Calculated properties

## Pd4Y3Zn7 (C2/m)
r²SCAN results
Y 4d partial density of states at the Fermi level per eV per Y atom: 0.88
Pd 4d partial density of states at the Fermi level per eV per Pd atom: 0.15
Zn 3d partial density of states at the Fermi level per eV per Zn atom: 0.008

## Ni6ZnGa5 (Cmmm)
r²SCAN results
Ni 3d partial density of states at the Fermi level per eV per Ni atom: 0.54
Zn 3d partial density of states at the Fermi level per eV per Zn atom: 0.012
Ga 4s partial density of states at the Fermi level per eV per Ga atom: 0.051
Ga 4p partial density of states at the Fermi level per eV per Ga atom: 0.26

## Y2Co2Zn (Immm)
r²SCAN results
Y 4d partial density of states at the Fermi level per eV per Y atom: 0.60
Co 3d partial density of states at the Fermi level per eV per Co atom: 0.37
Zn 3d partial density of states at the Fermi level per eV per Zn atom: 0.010

## AlCuGa4 (I4/mcm)
r²SCAN results
Cu 3d partial density of states at the Fermi level per eV per Cu atom: 0.11
Ga 4s partial density of states at the Fermi level per eV per Ga atom: 0.11
Ga 4p partial density of states at the Fermi level per eV per Ga atom: 0.21
Al 3p partial density of states at the Fermi level per eV per Al atom: 0.24

## Y2TaRu5B2 (P4/mbm)
r²SCAN results
Y 4d partial density of states at the Fermi level per eV per Y atom: 0.30
Ta 5d partial density of states at the Fermi level per eV per Ta atom: 0.34
Ru 4d partial density of states at the Fermi level per eV per Ru atom: 0.71
B 2p partial density of states at the Fermi level per eV per B atom: 0.22

## Sr2InSn3 (Cm)
r²SCAN results
Sr 4d partial density of states at the Fermi level per eV per Sr atom: 0.43
In 5s partial density of states at the Fermi level per eV per In atom: 0.092
In 5p partial density of states at the Fermi level per eV per In atom: 0.33
Sn 5s partial density of states at the Fermi level per eV per Sn atom: 0.068
Sn 5p partial density of states at the Fermi level per eV per Sn atom: 0.33

## NSr2 (P-3m1)
r²SCAN+rVV10 results
Sr 4d partial density of states at the Fermi level per eV per Sr atom: 0.24
N 2p partial density of states at the Fermi level per eV per N atom: 0.11

## Ca5LaPt6 (Cmmm)
r²SCAN results
Ca 3d partial density of states at the Fermi level per eV per Ca atom: 0.14
La 5d partial density of states at the Fermi level per eV per La atom: 0.36
La 4f partial density of states at the Fermi level per eV per La atom: 0.024
Pt 5d partial density of states at the Fermi level per eV per Pt atom: 0.075

## Ag5Br7 (P-1)
r²SCAN+rVV10 results
Ag 4d partial density of states at the Fermi level per eV per Ag atom: 0.45
Br 4p partial density of states at the Fermi level per eV per Br atom: 0.63

## CInV2 (P63/mmc)
r²SCAN results
V 3d partial density of states at the Fermi level per eV per V atom: 1.05
In 5s partial density of states at the Fermi level per eV per In atom: 0.007
In 5p partial density of states at the Fermi level per eV per In atom: 0.17
C 2p partial density of states at the Fermi level per eV per C atom: 0.056

## As7Re3 (Im-3m)
r²SCAN results
Re 5d partial density of states at the Fermi level per eV per Re atom: 1.10
As 4s partial density of states at the Fermi level per eV per As atom: 0.15
As 4p partial density of states at the Fermi level per eV per As atom: 0.16

## AuBa2Pd6Si (C2/m)
r²SCAN results
Ba 5d partial density of states at the Fermi level per eV per Ba atom: 0.21
Pd 4d partial density of states at the Fermi level per eV per Pd atom: 0.17
Au 5d partial density of states at the Fermi level per eV per Au atom: 0.063
Si 3p partial density of states at the Fermi level per eV per Si atom: 0.58

## delafossite CoO2Pd (R-3m)
r²SCAN+U results
Co 3d partial density of states at the Fermi level per eV per Co atom: 0.023
Pd 4d partial density of states at the Fermi level per eV per Pd atom: 0.31
O 2p partial density of states at the Fermi level per eV per O atom: 0.030

## TaSb3S8 (R-3m)
r²SCAN+rVV10 results
Ta 5d partial density of states at the Fermi level per eV per Ta atom: 0.80
Sb 5s partial density of states at the Fermi level per eV per Sb atom: 0.30
Sb 5p partial density of states at the Fermi level per eV per Sb atom: 0.046
S 3p partial density of states at the Fermi level per eV per S atom: 0.31

## CuMg2Rh2Sc5 (P4/mbm)
r²SCAN results
Sc 3d partial density of states at the Fermi level per eV per Sc atom: 0.99
Rh 4d partial density of states at the Fermi level per eV per Rh atom: 0.25
Cu 3d partial density of states at the Fermi level per eV per Cu atom: 0.093

## IrScYZn (F-43m)
r²SCAN results
Y 4d partial density of states at the Fermi level per eV per Y atom: 0.57
Sc 3d partial density of states at the Fermi level per eV per Sc atom: 0.54
Ir 5d partial density of states at the Fermi level per eV per Ir atom: 0.30
Zn 3d partial density of states at the Fermi level per eV per Zn atom: 0.013

## LaMgY3 (C2/m)
r²SCAN results
La 5d partial density of states at the Fermi level per eV per La atom: 0.81
La 4f partial density of states at the Fermi level per eV per La atom: 0.11
Y 4d partial density of states at the Fermi level per eV per Y atom: 0.87

## Cu3Mg2Y2 (C2/m)
r²SCAN results
Y 4d partial density of states at the Fermi level per eV per Y atom: 1.02
Cu 3d partial density of states at the Fermi level per eV per Cu atom: 0.075

## La8Sb3Te4Se (R-3m)
r²SCAN+rVV10 results
La 5d partial density of states at the Fermi level per eV per La atom: 0.67
La 4f partial density of states at the Fermi level per eV per La atom: 0.13
Sb 5s partial density of states at the Fermi level per eV per Sb atom: 0.002
Sb 5p partial density of states at the Fermi level per eV per Sb atom: 0.078
Te 5s partial density of states at the Fermi level per eV per Te atom: 0.003
Te 5p partial density of states at the Fermi level per eV per Te atom: 0.067

## AsTe2 (C2/m)
r²SCAN+rVV10 results
As 4s partial density of states at the Fermi level per eV per As atom: 0.058
As 4p partial density of states at the Fermi level per eV per As atom: 0.19
Te 5s partial density of states at the Fermi level per eV per Te atom: 0.015
Te 5p partial density of states at the Fermi level per eV per Te atom: 0.41

## Co4GaS8 (F-43m)
r²SCAN results
Co 3d partial density of states at the Fermi level per eV per Co atom: 1.09
Ga 4s partial density of states at the Fermi level per eV per Ga atom: 0.001
Ga 4p partial density of states at the Fermi level per eV per Ga atom: 0.024
S 3p partial density of states at the Fermi level per eV per S atom: 0.67

## Br12Rb3Sn4 (Im-3)
r²SCAN+rVV10 results
Sn 5s partial density of states at the Fermi level per eV per Sn atom: 0.23
Sn 5p partial density of states at the Fermi level per eV per Sn atom: 0.074
Br 4p partial density of states at the Fermi level per eV per Br atom: 0.11

## Au3Mn2Zn (Cmmm)
r²SCAN results
Mn 3d partial density of states at the Fermi level per eV per Mn atom: 0.31
Au 5d partial density of states at the Fermi level per eV per Au atom: 0.060
Zn 3d partial density of states at the Fermi level per eV per Zn atom: 0.005

## PtTe5 (P2/m)
r²SCAN+rVV10 results
Pt 5d partial density of states at the Fermi level per eV per Pt atom: 0.19
Te 5s partial density of states at the Fermi level per eV per Te atom: 0.019
Te 5p partial density of states at the Fermi level per eV per Te atom: 0.25